Calculated properties

| Compound | Space group | System | Functional | Remark | Result |
|---|---|---|---|---|---|
| AlB2-type MgB2 | P6/mmm | Y substituting for Mg, 1 in 8 | r2SCAN | - | cell length a 3.095 Å; c-axis length 3.592 Å; average nearest-neighbor distance at the 12-coordinate dopant site 2.579 Å; volume change per atom 4.120 % |
| monoclinic Y₆Te₃Se₂ | No. 12 | neutral yttrium vacancy (V_Y) (next to 3 Se and 3 Te), 33 atoms per supercell | HSE12 | - | average DOS within approximately ±0.4 eV of the Fermi level 0.451 states/eV per atom |
| Au4Cu4Ge | I4/mmm | - | HISS | - | average DOS within approximately ±0.4 eV of the Fermi level 0.219 states/eV per atom |
| orthorhombic MgPb₂S₃ | No. 71 | neutral antisite sulfur on the lead sublattice (S_Pb), vs. pure elements, 30 atoms/cell | r2SCAN-L | doubtful: it includes the strain energy of another functional's geometry | defect formation enthalpy ΔHf 3.5 eV |